Calculated properties

Q: What does RPA@r²SCAN give for Sc2PS (space group P4/mmm)?
A: The E_mix (ref. ScS and ScP, both Fm-3m) is -59.60 meV atom⁻¹.